compound & symmetry & system & functional & remark & result \\
\hline
Cu2Sn3 & P-3m1, no. 164 & - & AM05 & - & electronic density of states near the Fermi level (within about 0.2 eV) 0.393 states/eV per atom \\
RbNaHgF6 & P312 & - & r2SCAN & - & electronic density of states near the Fermi level (within about 0.2 eV) 1.223 states/eV per atom \\
TaWSiC3 & P3m1, no. 156 & - & PBEsol & - & electronic density of states near the Fermi level (within about 0.2 eV) 0.393 states/eV per atom; modulus of rigidity (Hill average) 87.02 GPa; E_Hill 232.1 GPa; elastic stiffness constant C11 384.3 GPa; elastic stiffness constant C12 136.3 GPa; elastic stiffness constant C13 153.5 GPa \\
NbWSiC3 & P3m1, no. 156 & (10-10)-plane biaxial strain: +1.6%, cell clamped out of plane & LDA & - & electronic density of states near the Fermi level (within about 0.2 eV) 0.462 states/eV per atom; strain energy Es 11.07 meV atom⁻¹; avg. in-plane stress (+ = tension) 8.607 GPa \\
PtSbTe & Pmn21 & - & vdW-DF-cx & - & electronic density of states near the Fermi level (within about 0.2 eV) 0.514 states/eV per atom \\
CaAuLi & Imm2, no. 44 & pressure: 3 GPa & HSE06 & - & electronic density of states near the Fermi level (within about 0.2 eV) 0.383 states/eV per atom \\
GeSi8C & R3m, no. 160 & pressure: 4 GPa & r2SCAN & - & electronic density of states near the Fermi level (within about 0.2 eV) 0.045 states/eV per atom \\
Sn9C & R3m & - & LDA & - & electronic density of states near the Fermi level (within about 0.2 eV) 0.228 states/eV per atom \\
Ca2RhZn3 & R-3m & - & LDA & - & electronic density of states near the Fermi level (within about 0.2 eV) 0.647 states/eV per atom \\
BaScMg & Imma, no. 74 & - & LDA & - & electronic density of states near the Fermi level (within about 0.2 eV) 1.754 states/eV per atom \\
TiTaNb6 & Amm2, no. 38 & - & HSE06 & - & electronic density of states near the Fermi level (within about 0.2 eV) 1.062 states/eV per atom \\
TiTaNi2Al4 & Pmm2, no. 25 & ε = -3% along [001], all other strain components zero & LDA & - & electronic density of states near the Fermi level (within about 0.2 eV) 0.700 states/eV per atom \\
PtCu3 & I4/mmm, no. 139 & - & r2SCAN & - & electronic density of states near the Fermi level (within about 0.2 eV) 0.267 states/eV per atom; modulus of rigidity (Hill average) 60.82 GPa; E_Hill 164.8 GPa; ΔE (vs. Pm-3m phase) 3.29 meV atom⁻¹; Hill-averaged Poisson ratio 0.355; aggregate compressional wave velocity VP 4.603 km s⁻¹ \\
Hf3TiPd2 & P4mm & -0.8% biaxial strain in the (001) plane & r2SCAN & - & electronic density of states near the Fermi level (within about 0.2 eV) 0.649 states/eV per atom; strain energy Es 0.764 meV atom⁻¹; avg. in-plane stress (+ = tension) -0.912 GPa \\
NbMo2 & Cmcm & at 4 GPa & LDA & - & electronic density of states near the Fermi level (within about 0.2 eV) 0.523 states/eV per atom \\
La2AsSe & Pmmn, no. 59 & - & HSE06 & - & electronic density of states near the Fermi level (within about 0.2 eV) 0.259 states/eV per atom \\
CuPdAs & P4/nmm, no. 129 & - & HSE06 & - & electronic density of states near the Fermi level (within about 0.2 eV) 0.348 states/eV per atom \\
TaNi2P2 & P-3m1, no. 164 & - & PBEsol & - & electronic density of states near the Fermi level (within about 0.2 eV) 0.547 states/eV per atom; modulus of rigidity (Hill average) 65.99 GPa; E_Hill 179.2 GPa; elastic stiffness constant C11 316.5 GPa; elastic stiffness constant C12 148.1 GPa; elastic stiffness constant C13 161.3 GPa \\
NbAl2Mn3 & P4/mmm, no. 123 & - & r2SCAN & - & electronic density of states near the Fermi level (within about 0.2 eV) 0.538 states/eV per atom; spin polarization near the Fermi level -18.86 %; largest local magnetic moment (spin contribution) 3.598 μB \\
MgZn8 & I4/mmm, no. 139 & - & HSE12s & - & electronic density of states near the Fermi level (within about 0.2 eV) 0.266 states/eV per atom \\
ZnRhIn2 & P4/mmm, no. 123 & - & r2SCAN & - & electronic density of states near the Fermi level (within about 0.2 eV) 0.327 states/eV per atom; ⟨vF⟩ 7.249 10⁵ m/s; directionally averaged bare plasma frequency 5.687 eV; intraband plasma energy for polarisation parallel to the basal plane 5.966 eV; Drude plasma energy ħω_p along the c axis 5.083 eV; directionally averaged resistivity–mean free path product 13.35 10⁻¹⁶ Ω m² \\
PdCu4Bi & F-43m, no. 216 & - & r2SCAN-L & - & electronic density of states near the Fermi level (within about 0.2 eV) 0.408 states/eV per atom \\
ScRuNiAl & F-43m, no. 216 & - & r2SCAN & - & electronic density of states near the Fermi level (within about 0.2 eV) 0.225 states/eV per atom; ⟨vF⟩ 3.877 10⁵ m/s; modulus of rigidity (Hill average) 89.18 GPa; E_Hill 226.5 GPa; elastic stiffness constant C11 283.6 GPa; elastic stiffness constant C12 104.5 GPa \\
TiAu2Ga & Fm-3m, no. 225 & - & LDA & doubtful: the average over energy may be far from the value at the Fermi level itself, and can even change the other way & electronic density of states near the Fermi level (within about 0.2 eV) 0.565 states/eV per atom \\
Ba2Li & I4/mcm & - & PBEsol & - & electronic density of states near the Fermi level (within about 0.2 eV) 1.449 states/eV per atom; modulus of rigidity (Hill average) 5.30 GPa; E_Hill 13.46 GPa; elastic stiffness constant C11 15.12 GPa; elastic stiffness constant C12 7.91 GPa; elastic stiffness constant C13 7.15 GPa \\
SnSi3 & Cmcm, no. 63 & -3% (001) biaxial strain & AM05 & - & electronic density of states near the Fermi level (within about 0.2 eV) 0.111 states/eV per atom \\
TaRhRu & P63/mmc & - & HSE06 & - & electronic density of states near the Fermi level (within about 0.2 eV) 0.324 states/eV per atom; modulus of rigidity (Hill average) 99.66 GPa; E_Hill 267.4 GPa; elastic stiffness constant C11 482.7 GPa; elastic stiffness constant C12 247.5 GPa; elastic stiffness constant C13 139.1 GPa \\
TaIr2Cu & I4/mmm & -1.6% biaxial strain in the (001) plane & BLYP & - & electronic density of states near the Fermi level (within about 0.2 eV) 0.571 states/eV per atom; ⟨vF⟩ 5.201 10⁵ m/s; strain energy Es 4.853 meV atom⁻¹; avg. in-plane stress (+ = tension) -3.151 GPa \\
AgCu2SbTe4 & I-42m & - & optB86b-vdW & - & electronic density of states near the Fermi level (within about 0.2 eV) 0.239 states/eV per atom \\
Pt5Ag & P4/mmm & - & HSE06 & - & electronic density of states near the Fermi level (within about 0.2 eV) 0.900 states/eV per atom \\
TiTaAl & P6_3/mmc, no. 194 & - & rev-vdW-DF2 & - & electronic density of states near the Fermi level (within about 0.2 eV) 0.415 states/eV per atom \\
InGa2AsSb2 & P3m1 & - & HSE06 & - & electronic density of states near the Fermi level (within about 0.2 eV) 0.043 states/eV per atom \\